When the reaction O-H* + Cr(acac)3 → O-Cr(acac)2* + Hacac (first ligand exchange) on α-cristobalite SiO2(101) surface with a single-silanol density of 4.9 nm⁻² (1.63 nm² cell) is calculated with ωB97M-V//r2SCAN+rVV10 (remark: r2SCAN+rVV10 missed its lab check on barriers; the saddle may be that of another motion), the Ea from the adsorbed state is 1.27 eV and the energy barrier of the reverse surface reaction, from adsorbed products is 1.14 eV.